## Hf4Zr2Ni3Pt3Ge6 (space group Pmm2)
PBE0 results
remark: doubtful: it includes the strain energy of another functional's geometry
mixing enthalpy with respect to P-4m2 Zr2NiPtGe2 and P-4m2 Hf2NiPtGe2: -1.981 meV atom⁻¹